Relaxed structures from a DFT study of Cl on O's site next to Ta on Zr's site in ZrO2 (P21/c); on the O site with 3 Zr at a mean 2.09 Å

They can include metastable forms, forms that only their symmetry keeps from distorting, and reference structures, such as a clean host or a free molecule. Many lattices were held, and may come from another functional. Learned potentials proposed many of the starting structures, and made any amorphous part.

A supercell with the defect (1 Cl, 95 O, 1 Ta and 47 Zr atoms, net moment 2 μB), relaxed in HSE06:
144
Lattice="-4.2917 -10.4497 -5.2508 4.2917 -10.4497 5.2508 -11.1685 5.2249 5.2802" pbc="T T T"
Zr -3.4 -10.239 -3.72
O -4.956 -9.081 -2.705
O -4.578 -11.83 -2.501
O -4.507 -6.563 -2.492
O -7.863 -9.587 -1.862
O -2.606 -14.809 -1.807
O -2.644 -9.579 -1.825
O -2.658 -4.419 -1.802
Zr -6.058 -5.425 -1.51
Zr -6.044 -10.601 -1.438
Zr -3.804 -13.29 -1.102
Zr -8.985 -8.043 -1.07
Zr -3.809 -8.041 -1.095
O -7.238 -12.143 -0.865
O -2.081 -17.426 -0.813
O -2.103 -12.171 -0.797
O -12.379 -6.966 -0.789
O -2.077 -6.986 -0.807
O -7.246 -6.948 -0.797
O -0.229 -19.656 -0.11
O -5.384 -14.373 -0.138
O -0.231 -14.409 -0.108
O -10.541 -9.188 -0.054
O -5.396 -9.168 -0.097
O -0.227 -9.194 -0.12
O -10.534 -3.953 -0.108
O -5.35 -3.951 -0.103
O -0.175 -4.027 -0.148
O -4.93 -11.688 0.135
O -10.078 -6.49 0.147
O -4.921 -6.492 0.138
O -3.069 -13.922 0.803
O -8.198 -8.729 0.804
O -3.061 -8.725 0.807
O -13.363 -3.526 0.826
O -8.2 -3.501 0.811
O -3.02 -3.458 0.824
Zr -1.171 -2.639 0.994
Zr -1.399 -18.057 1.113
Zr -6.486 -12.837 1.099
Zr -1.337 -12.838 1.104
Zr -11.645 -7.625 1.135
Zr -6.496 -7.598 1.12
Zr -1.33 -7.633 1.113
Zr -11.645 -2.407 1.111
Zr -6.478 -2.341 1.103
Cl -2.373 -0.533 1.305
Zr 0.895 -15.465 1.533
Zr -4.248 -15.439 1.531
Zr -9.403 -10.229 1.549
Zr 0.915 -10.24 1.531
Zr 0.976 -5.078 1.536
Zr -9.393 -4.991 1.542
Zr -4.245 -4.992 1.54
Ta -4.535 0.381 1.55
Zr -4.24 -10.22 1.563
O -2.496 -16.48 1.819
O -7.674 -11.331 1.821
O -2.529 -11.34 1.847
O -7.686 -6.109 1.846
O -2.519 -6.106 1.819
O -12.856 -6.127 1.856
O -7.72 -0.905 1.876
O -5.815 -14.312 2.504
O -0.654 -14.314 2.516
O -10.969 -9.112 2.549
O -5.816 -9.089 2.519
O -0.653 -9.125 2.51
O -0.605 -3.953 2.489
O -10.971 -3.897 2.524
O -5.803 -3.853 2.519
O -6.018 1.416 2.622
O -0.187 -11.797 2.74
O -5.351 -1.303 2.74
O -5.335 -16.986 2.76
O -10.49 -11.806 2.775
O -5.36 -11.785 2.761
O -10.518 -6.577 2.772
O -0.196 -6.598 2.754
O -5.355 -6.546 2.757
O -10.523 -1.371 2.763
O -8.633 -14.78 3.437
O -3.484 -14.768 3.438
O -8.643 -9.564 3.443
O -3.493 -9.553 3.438
O -8.64 -4.339 3.45
O -3.474 -4.319 3.419
O 1.658 -9.62 3.479
O -8.677 0.847 3.467
Zr -6.915 -15.888 3.737
Zr -6.929 -10.675 3.742
Zr -1.764 -10.669 3.735
Zr -1.771 -5.457 3.731
Zr -12.078 -5.447 3.748
Zr -6.922 -5.442 3.746
Zr -12.082 -0.263 3.718
Zr -12.048 -10.681 3.776
Zr -6.934 -0.224 3.761
Zr 0.498 -13.274 4.135
Zr -4.676 -2.816 4.144
Zr -9.787 2.393 4.141
Zr -9.84 -13.299 4.187
Zr -4.674 -13.274 4.17
Zr -9.83 -8.059 4.184
Zr -4.687 -8.053 4.173
Zr 0.48 -8.073 4.182
Zr -9.83 -2.842 4.185
O 2.336 -12.384 4.27
O -8.12 -12.181 4.471
O -2.988 -12.143 4.477
O -8.112 -6.956 4.465
O -2.993 -6.919 4.463
O -8.127 -1.733 4.502
O -6.259 -9.182 5.138
O -1.206 -9.119 5.111
O -6.24 -3.951 5.145
O -0.645 -11.701 5.346
O -10.948 -11.726 5.41
O -5.798 -11.718 5.39
O -10.942 -6.497 5.399
O -5.793 -6.485 5.383
O -0.659 -6.445 5.365
O -10.934 -1.3 5.406
O -5.781 -1.275 5.387
O -10.885 3.907 5.385
O -3.909 -3.481 6.036
O -9.079 -8.721 6.092
O -3.948 -8.71 6.074
O 1.071 -8.513 6.132
O -9.075 -3.497 6.099
O -9.076 1.718 6.086
Zr -7.353 -7.62 6.372
Zr -2.205 -7.592 6.362
Zr -7.334 -2.418 6.373
Zr -5.112 -10.231 6.792
Zr -5.102 -4.998 6.789
O -8.552 -11.355 7.089
O -8.513 -6.078 7.07
O -3.387 -6.084 7.093
O -8.505 -0.906 7.122
O -6.683 -9.114 7.767
O -6.672 -3.897 7.786
O -6.189 -6.574 8
Zr -7.778 -5.484 9.002

A supercell with the defect (1 Cl, 95 O, 1 Ta and 47 Zr atoms), relaxed in HSE06:
144
Lattice="-4.2917 -10.4497 -5.2508 4.2917 -10.4497 5.2508 -11.1685 5.2249 5.2802" pbc="T T T"
Zr -3.399 -10.235 -3.726
O -4.969 -9.088 -2.714
O -4.591 -11.827 -2.504
O -4.501 -6.565 -2.495
O -7.887 -9.55 -1.926
O -2.607 -14.814 -1.808
O -2.653 -9.58 -1.824
O -2.655 -4.409 -1.806
Zr -6.06 -5.426 -1.516
Zr -6.037 -10.61 -1.446
Zr -3.803 -13.296 -1.104
Zr -9.004 -8.015 -1.072
Zr -3.812 -8.04 -1.1
O -7.254 -12.114 -0.862
O -2.066 -17.433 -0.837
O -2.105 -12.179 -0.802
O -12.388 -6.969 -0.78
O -2.082 -6.981 -0.809
O -7.256 -6.941 -0.794
O -0.219 -19.656 -0.117
O -5.387 -14.376 -0.138
O -0.23 -14.41 -0.111
O -5.399 -9.169 -0.107
O -0.237 -9.198 -0.117
O -10.536 -3.955 -0.107
O -0.183 -4.026 -0.148
O -5.346 -3.931 -0.105
O -10.538 -9.185 -0.042
O -4.931 -11.687 0.127
O -4.927 -6.485 0.134
O -10.084 -6.494 0.154
O -3.068 -13.926 0.8
O -8.181 -8.749 0.779
O -3.067 -8.718 0.806
O -13.362 -3.523 0.827
O -8.205 -3.508 0.813
O -3.018 -3.466 0.817
Zr -1.171 -2.631 0.995
Zr -1.389 -18.063 1.099
Zr -6.485 -12.835 1.101
Zr -1.34 -12.844 1.107
Zr -11.652 -7.629 1.14
Zr -6.497 -7.6 1.119
Zr -1.333 -7.633 1.109
Zr -11.641 -2.408 1.109
Zr -6.486 -2.357 1.108
Cl -2.439 -0.556 1.33
Zr 0.896 -15.47 1.525
Zr -4.246 -15.445 1.532
Zr -9.399 -10.228 1.548
Zr 0.911 -10.245 1.538
Zr 0.973 -5.079 1.531
Zr -9.398 -4.996 1.546
Zr -4.243 -4.993 1.543
Zr -4.239 -10.22 1.56
Ta -4.579 0.5 1.601
O -2.494 -16.49 1.819
O -7.673 -11.335 1.827
O -2.526 -11.339 1.833
O -2.52 -6.105 1.82
O -12.862 -6.127 1.858
O -7.691 -6.121 1.85
O -7.7 -0.906 1.859
O -5.81 -14.303 2.504
O -0.651 -14.321 2.512
O -5.81 -9.087 2.518
O -0.654 -9.118 2.514
O -10.977 -3.904 2.525
O -5.806 -3.852 2.518
O -0.604 -3.946 2.486
O -10.968 -9.115 2.552
O -0.192 -6.589 2.742
O -5.352 -1.288 2.744
O -6.137 1.365 2.658
O -5.328 -16.958 2.78
O -10.487 -11.807 2.772
O -5.353 -11.78 2.758
O -0.191 -11.806 2.764
O -10.524 -6.58 2.778
O -5.35 -6.543 2.759
O -10.524 -1.382 2.759
O -8.632 -14.773 3.436
O -3.48 -14.77 3.435
O -8.635 -9.554 3.436
O -3.489 -9.559 3.438
O -3.472 -4.312 3.418
O 1.654 -9.624 3.479
O -8.643 -4.347 3.451
O -8.709 0.813 3.483
Zr -6.926 -15.893 3.735
Zr -6.923 -10.67 3.741
Zr -1.77 -10.678 3.737
Zr -1.774 -5.461 3.736
Zr -6.92 -5.447 3.749
Zr -12.072 -0.266 3.715
Zr -12.042 -10.676 3.768
Zr -12.084 -5.45 3.75
Zr -6.936 -0.247 3.778
Zr 0.513 -13.291 4.132
Zr -4.681 -2.809 4.143
Zr -9.786 2.383 4.139
Zr -9.836 -13.294 4.181
Zr -4.678 -13.279 4.165
Zr -9.829 -8.058 4.187
Zr -4.668 -8.051 4.184
Zr 0.494 -8.053 4.159
Zr -9.837 -2.851 4.186
O 2.332 -12.374 4.285
O -8.118 -12.174 4.472
O -2.973 -12.176 4.461
O -8.113 -6.952 4.472
O -2.969 -6.926 4.463
O -8.136 -1.76 4.504
O -6.255 -9.179 5.139
O -1.186 -9.151 5.118
O -6.237 -3.955 5.142
O -10.942 -11.723 5.402
O -5.791 -11.718 5.386
O -0.696 -11.592 5.412
O -10.946 -6.501 5.408
O -5.786 -6.49 5.385
O -0.616 -6.452 5.356
O -10.936 -1.301 5.4
O -5.783 -1.28 5.394
O -10.893 3.909 5.389
O -3.904 -3.478 6.03
O -9.077 -8.726 6.09
O -3.931 -8.732 6.069
O 1.121 -8.544 6.088
O -9.083 -3.507 6.107
O -9.082 1.72 6.091
Zr -7.35 -7.621 6.373
Zr -2.14 -7.627 6.376
Zr -7.336 -2.43 6.377
Zr -5.104 -10.227 6.789
Zr -5.079 -5.009 6.787
O -8.552 -11.357 7.09
O -8.519 -6.088 7.076
O -3.371 -6.08 7.099
O -8.501 -0.902 7.109
O -6.691 -9.119 7.763
O -6.67 -3.903 7.782
O -6.187 -6.579 8.002
Zr -7.773 -5.481 8.999
